Calculated properties

crystal & system & theory & d(Ga–Cl) before cleavage [Å] \\
\hline
otherwise bare GaAs(110) & reaction Cl* → Cl(g) (desorption of a radical) at a surface Ga atom, with a bare neighbouring As atom, 1.35 nm² surface cell & r2SCAN+rVV10 & 2.20 \\